Simulation summary

PbBa2Br3I3 (P-62c); EV93; theoretical band gap 2.54 eV
Si5CSn4 (R3m), -1% biaxial strain in the (11-20) plane; r2SCAN; theoretical band gap 0.00 eV
Au3Na2KAsP (P1); HSE06; theoretical band gap 0.59 eV
Al5Co4Mo (P4/mmm), +2.4% biaxial strain in the (001) plane, other dimensions held; HSE06; theoretical band gap 0.00 eV